Calculated properties

| Formula | Space group | Case | Theory | Remark | Result |
|---|---|---|---|---|---|
| colquiriite-type LiCaCrF$_{6}$ | - | under +4.5% shear between [1-100] and [0001] | PET-OMat-S+D3(BJ) (machine-learned potential) | - | E(ε) − E(0) 3.731 meV/atom; shear stress 2.107 GPa |
| BiSbS3 | - | sheet, +0.8% biaxial strain in its plane | DFT (LDA) | - | E(ε) − E(0) 0.919 meV/atom; mean normal membrane stress (tension positive) 0.795 N/m |
| Ba2ZrTiO6 | P4/mmm | -1.5% biaxial strain in the (110) plane | DFT-PBE | - | E(ε) − E(0) 6.885 meV/atom; half-trace of the in-plane stress tensor (compression negative) -5.177 GPa |
| Sc2Pt3Si2 | Pbam | +2.25% biaxial strain in the (010) plane | PET-OMAD-S (machine-learned potential) | - | E(ε) − E(0) 15.56 meV/atom; half-trace of the in-plane stress tensor (compression negative) 6.700 GPa |
| Hf4SO7 | P1 | -2% uniaxial strain along [010] | DFT (LDA) | - | E(ε) − E(0) 2.685 meV/atom; σ (uniaxial, tension positive) -3.504 GPa |
| CdZn2S3 | I-4m2 | +2% biaxial strain in the (001) plane | DFT-PBE | - | E(ε) − E(0) 3.850 meV/atom; half-trace of the in-plane stress tensor (compression negative) 1.380 GPa |
| high quartz (SiO$_{2}$) | - | +2% [0001] uniaxial strain | non-SCC DFTB (tight binding) | - | E(ε) − E(0) 1.610 meV/atom; σ (uniaxial, tension positive) 2.034 GPa |
| ordered Ga$_{0.8}$Al$_{0.2}$N | I-4m2 | (100) plane strained biaxially by +1.5% | GFN1-xTB (tight binding) | - | E(ε) − E(0) 3.501 meV/atom; half-trace of the in-plane stress tensor (compression negative) 2.845 GPa |
| TiWO$_{5}$ | Pmm2 | -1.6% [010] uniaxial strain | DFT-r2SCAN | - | E(ε) − E(0) 2.588 meV/atom; σ (uniaxial, tension positive) -3.654 GPa |
| In2Ga2PAs2Sb | Pmm2 | +0.8% uniaxial strain along [001] | revPBE+D3(BJ) | - | E(ε) − E(0) 0.297 meV/atom; σ (uniaxial, tension positive) 0.455 GPa |
| CdInAlO$_{4}$ | R3m | (11-20) plane strained biaxially by +0.8% | DFT-PBEsol | - | E(ε) − E(0) 1.077 meV/atom; half-trace of the in-plane stress tensor (compression negative) 1.938 GPa |
| ordered Hf$_{0.5}$Ti$_{0.5}$O$_{2}$ | Pmn2$_{1}$ | +2.25% equibiaxial strain in (001), other strain components zero | DFT-PBEsol | doubtful | E(ε) − E(0) 15.10 meV/atom |
| Si$_{2}$GeO$_{6}$ | C222 | (001) plane strained biaxially by +1% | SevenNet-0+D3(BJ) (machine-learned potential) | - | E(ε) − E(0) 1.033 meV/atom; half-trace of the in-plane stress tensor (compression negative) 1.124 GPa |
| TaWC$_{2}$ | C2/m | under +3% shear between [001] and [010] | MACE-MPA-0 (machine-learned potential) | - | E(ε) − E(0) 3.805 meV/atom; shear stress 3.763 GPa |
| zinc-blende CuBr | - | +1.6% [110] uniaxial strain | PET-MAD-S 1.6 (machine-learned potential) | - | E(ε) − E(0) 0.560 meV/atom; σ (uniaxial, tension positive) 0.513 GPa |
| BaCaNb$_{2}$O$_{6}$ | P4/mmm | (110) plane strained biaxially by -1.5% | PET-OMat-S (machine-learned potential) | - | E(ε) − E(0) 5.534 meV/atom; half-trace of the in-plane stress tensor (compression negative) -4.336 GPa |
| Hf$_{2}$ZrS$_{5}$Se | P3m1 | (0001) plane strained biaxially by -0.75% | MACE-MPA-0+D3(BJ) (machine-learned potential) | - | E(ε) − E(0) 1.339 meV/atom; half-trace of the in-plane stress tensor (compression negative) -1.313 GPa |
| ordered Hf$_{0.5}$Zr$_{0.5}$N | P4/nmm | (001) plane strained biaxially by +2% | SevenNet-0 (machine-learned potential) | - | E(ε) − E(0) 13.27 meV/atom; half-trace of the in-plane stress tensor (compression negative) 8.729 GPa |
| Si3Ge3N8 | Pm | +1% biaxial strain in the (001) plane | CHGNet 0.3.0 (machine-learned potential) | - | E(ε) − E(0) 1.825 meV/atom; half-trace of the in-plane stress tensor (compression negative) 2.504 GPa |
| polar orthorhombic ZrO$_{2}$ | - | -3% equibiaxial strain in (001), other strain components zero | DFT-PBEsol | - | E(ε) − E(0) 37.33 meV/atom; half-trace of the in-plane stress tensor (compression negative) -18.44 GPa |
| Co6Pd | C2/m | -3% biaxial strain in the (100) plane | MEAM (force field) | - | E(ε) − E(0) 24.44 meV/atom; half-trace of the in-plane stress tensor (compression negative) -11.14 GPa |
| Rb$_{2}$PdTe$_{2}$ | Immm | (001) plane strained biaxially by +1.5% | DFT-PBE | - | E(ε) − E(0) 2.746 meV/atom; half-trace of the in-plane stress tensor (compression negative) 0.774 GPa |
| WMoIrAg | Pmm2 | uniaxial strain ∥ [100]: +1.6%, transverse dimensions constant | PET-OMat-S (machine-learned potential) | - | E(ε) − E(0) 5.138 meV/atom; σ (uniaxial, tension positive) 6.363 GPa |
| Ta5TiC6 | Cmmm | +1.5% uniaxial strain along [100] | DFT-PBEsol | - | E(ε) − E(0) 4.760 meV/atom; σ (uniaxial, tension positive) 9.505 GPa |
| InGaPAs | R3m | -2.4% biaxial strain in the (0001) plane | DFT (LDA) | - | E(ε) − E(0) 13.12 meV/atom; half-trace of the in-plane stress tensor (compression negative) -3.777 GPa |
| Hf$_{2}$P$_{3}$I$_{3}$ | Pm | (001) plane strained biaxially by -2% | PBE+D3(BJ) | - | E(ε) − E(0) 5.593 meV/atom; half-trace of the in-plane stress tensor (compression negative) -1.568 GPa |
| Bi2O2Se | I4/mmm | -0.75% uniaxial strain along [001] | DFT-PBEsol | - | E(ε) − E(0) 0.346 meV/atom; σ (uniaxial, tension positive) -0.798 GPa |
| ordered ZrSe$_{1.5}$S$_{0.5}$ | Cm | (100) plane strained biaxially by -0.5% | DFT (LDA) | - | E(ε) − E(0) 0.538 meV/atom; half-trace of the in-plane stress tensor (compression negative) -0.766 GPa |
| SnCdSSe | - | ultrathin sheet, in-plane ε$_{xx}$ = ε$_{yy}$ = -1.6% | PET-OMat-S (machine-learned potential) | - | E(ε) − E(0) 1.785 meV/atom; mean normal membrane stress (tension positive) -0.375 N/m |
| C | - | ultrathin sheet, in-plane ε$_{xx}$ = ε$_{yy}$ = -3% | LCBOP (force field) | - | E(ε) − E(0) 67.30 meV/atom; mean normal membrane stress (tension positive) -15.03 N/m |
| ordered In$_{0.5}$Al$_{0.5}$P | P3m1 | (0001) plane strained biaxially by +1% | DFT-PBE | - | E(ε) − E(0) 2.176 meV/atom; half-trace of the in-plane stress tensor (compression negative) 1.467 GPa |
| Ti$_{2}$NbN$_{3}$ | Pmmm | under +2.25% shear between [001] and [010] | PET-OMat-S (machine-learned potential) | - | E(ε) − E(0) 1.587 meV/atom; shear stress 2.296 GPa |